First-principles data

Sr₂AuZn₄Al₃ intermetallic (P4̄m2), neutral V_Sr defect, 40-atom cell, μ_i = μ_i(pure element); SG4; ΔE_f 3.3 eV